{"formula": "non-crystalline Ga2O3", "case": "Ga atom (bonded to 5 O at 1.87 to 2.09 Å), quenched sample no. 5, free of defects", "xc": "HSE06 on r2SCAN geometries", "remark": "such values missed their lab check; a learned potential made the glass", "⁷¹Ga quadrupole coupling C_Q (eQV_zz/h) [MHz]": -14.4}
{"formula": "manganese substituting for copper at the coincidence interface between Al-terminated θ-CuAl2(001) and N-terminated WC-type TaN(0001)", "case": "area per solute 1.08 nm², supercell with 3:15 surface cells, rotation angle 15°, in-plane strains in TaN of 0.1% and -3.7%", "xc": "RPBE", "remark": "the same calculation in r2SCAN missed its lab check; an idealized interface, with no sites tried inside the TaN; the fracture surfaces are metastable; the conductor would break within itself first", "free-surface minus interface segregation energy per solute atom (Rice-Wang, negative = embrittling), with the solute on the CuAl2 fracture surface [eV]": -0.05}
{"formula": "a shorted capacitor of polar (Pca21) Hf0.5Zr0.5O2 (001) between Mo(110) electrodes", "case": "8 cation planes thick, ordered alloy, bcc Mo strained to fit the film, abrupt single-domain model, polarization counted from cubic fluorite, with W in place of the metal of the electrode's first plane at its top interface, polarized toward the top interface, planes counted from the interface that the polarization points away from", "xc": "r2SCAN+rVV10", "remark": "not checked against measurements", "mean Bader charge per cation in cation plane 7 [e]": 2.66, "mean Bader charge per cation in cation plane 8 [e]": 2.30}
{"formula": "Ge(111), with one H on each top Ge atom, after adsorbing 0.8 HF per nm²", "case": "1.25 nm² cell", "xc": "r2SCAN+rVV10", "remark": "a rebuilt layer, which a real surface needn't reach", "mean Bader charge of added H bonded to 1 Ge [e]": -0.35, "average H-Ge distance for added H with 1 bonded Ge neighbors [angstrom]": 1.550}
{"formula": "amorphous Ga-Zn mixed oxide with a molar Ga-to-Zn ratio of 5:1", "case": "O atom (bonded to 3 Ga at 1.87 to 2.04 Å), quenched sample no. 5, free of defects", "xc": "HSE06 on r2SCAN geometries", "remark": "such values missed their lab check; a learned potential made the glass", "C_Q (e²qQ/h) of ¹⁷O [MHz]": 4.85}
{"formula": "the reaction Si2Cl6* → 2 SiCl3* on Si-terminated CoSi2(111) precovered with 1.8 PF3 per nm²", "case": "1.12 nm² cell", "xc": "rev-vdW-DF2", "remark": "this method missed its lab check on clean surfaces' barriers; a lower path, on which other bonds change too, may exist; only an estimate, as no saddle converged", "activation barrier relative to the adsorbed reactant [eV]": 2.04, "transition-state energy relative to the gas-phase reactant [eV]": 1.43}
{"formula": "reaction Ru(CH3)Cp(CO)2* → Ru(cyclo[CCHCHCHCH])(CH3)(CO)2* + H* on Ru(0001) precovered with 10.1 O per nm²", "case": "A = 1.59 nm²", "xc": "harmonic transition-state theory on rev-vdW-DF2", "remark": "this method missed its lab check on clean surfaces' barriers; may be too fast, as any rise to the separated fragments isn't counted", "log10 of the forward rate constant in s⁻¹ at 200 °C": 2.8, "log10 of the forward rate constant in s⁻¹ at 300 °C": 5.0, "log10 of the forward rate constant in s⁻¹ at 400 °C": 6.6}
{"formula": "rhombohedral MoS2", "case": "Sr-on-Mo substitution", "xc": "r2SCAN+rVV10", "remark": "the spin is unsure", "number of unpaired electrons per defect of charge 0": 2, "number of unpaired electrons per defect of charge -1": 1, "number of unpaired electrons per defect of charge -2": 0.0, "Sr local moment for q = -1 (PAW sphere) [μ_B]": 0.04}
{"formula": "amorphous In-Ga mixed oxide with a molar In-to-Ga ratio of 2:1", "case": "In atom (with a share of the trapped electrons; neighbours O at 2.22, 2.26, 2.28 and 2.49 Å; nearest metal Ga at 2.80 Å; 2.67 Å from the defect) at interstitial H (charge -1; as a hydroxyl; nearest metals Ga at 2.5 Å, In at 2.7 Å, In at 2.8 Å, In at 3.0 Å and In at 3.1 Å)", "xc": "LAK on r2SCAN geometries", "remark": "such values missed their lab check, which had only other elements; a learned potential made the glass; it may ionize in a larger cell; metals trap two of the electrons, and in HSE06 such forms are almost never as stable as charge +1; includes a lasting rearrangement of the glass", "quadrupole coupling constant C_Q of ¹¹⁵In [MHz]": 377, "asymmetry parameter of the nuclear quadrupole interaction": 0.68}
{"formula": "MoCl5* + Al* → MoCl4* + AlCl* over Mo(321) at an Al precoverage of 5.4 per nm²", "case": "A = 1.11 nm²", "xc": "RPBE//rev-vdW-DF2", "remark": "the clean surface was searched harder than the layer; the top lies below the separated reactants or products", "E_TS(covered) − E_TS(clean), both relative to the gas phase [eV]": 1.85}
{"formula": "shorted MIM capacitor with a wurtzite Al0.86Sc0.14N(0001) dielectric and Al(111) electrodes", "case": "t_FE = 8 cation layers, ordered alloy (minority-cation zigzag chains), Al (fcc) strained to the FE, abrupt interfaces, single domain", "xc": "PBEsol with a finer k-mesh on r2SCAN+rVV10 geometries", "remark": "the same calculation in r2SCAN+rVV10 missed its lab check; an electrode reconstructed; includes any change in the interface's bonding", "change in electron Schottky barrier height on polarization reversal (P away from minus toward the electrode) [eV]": -0.22}
{"formula": "(0001) surface of InN, hydrogen-terminated away from the reaction site", "case": "reaction In(CH3)3(g) + NH2* → NH(In(CH3)2)* + CH4(g) (exchange with a surface group; the two bonds swap partners) at a surface In atom, three out of four top-layer atoms carry H, as does an In next to the site, 1.30 nm² simulation cell", "xc": "rev-vdW-DF2//r2SCAN+rVV10", "remark": "not checked against measurements; the surface rearranged as it relaxed", "pre-reaction adsorption energy, negative when bound [eV]": -0.53}
{"formula": "bare β-Si3N4 (0001) surface", "case": "surface N atom (bonded to 2 Si, and to Si of the adsorbate; 0.1 Å below the adsorbate-free surface's top heavy atom) beside reacted SiH(NMe2)3 (split into C6H18N3Si (on N and Si) and H (on N)), θ = 0.67 nm⁻²", "xc": "PBEsol ΔSCF on r2SCAN+rVV10 geometries", "remark": "its lab check passed, but had no case like this; the surface is metastable, as it has a lower form; other products may be lower", "N 1s BE (vs. E_vac of the adsorbate-free surface, one-point calibration to experiment) [eV]": 403.32, "N 1s CLS relative to the substrate component [eV]": 0.50}
{"formula": "As2Se3", "sg": "C2/m", "case": "Nb on As's site, on the 4i site with 6 Se neighbours at a mean 2.68 Å", "xc": "HSE06 hybrid DFT", "nearest-neighbour Nb–Se distance, charge state +2 [angstrom]": 2.39, "Δr(Nb) from the lattice site, q = +2 [angstrom]": 0.01, "nearest-neighbour Nb–Se distance, charge state +1 [angstrom]": 2.53, "Δr(Nb) from the lattice site, q = +1 [angstrom]": 0.10, "nearest-neighbour Nb–Se distance, charge state 0 [angstrom]": 2.63, "Δr(Nb) from the lattice site, q = 0 [angstrom]": 0.18}
{"formula": "the reaction CH3NC(CH3)(O)NCH3* → Me-amd* + O* on Co(0001)", "case": "Me-amd: N,N'-dimethylacetamidinate", "xc": "harmonic transition-state theory on r2SCAN+rVV10//rev-vdW-DF2", "remark": "the same calculation in rev-vdW-DF2 missed its lab check on barriers", "log10 of the forward rate constant in s⁻¹ at 200 °C": 13.0, "log10 of the forward rate constant in s⁻¹ at 300 °C": 13.1, "log10 of the forward rate constant in s⁻¹ at 400 °C": 13.1, "log10 k_b (s⁻¹ per site, unit coverages) at 300 °C": -0.8}
{"formula": "Si/Ce co-substituted Pca2₁ Hf0.5Zr0.5O2 (Si on 6.25% of cation sites, Ce on 6.25% of cation sites)", "case": "0 GPa, Hf14Zr14Si2Ce2O64 quasirandom supercell, single configuration", "xc": "DFT (PBEsol)", "remark": "not checked against measurements", "Hill average of the bulk modulus, K_H [GPa]": 178, "G_H [GPa]": 81}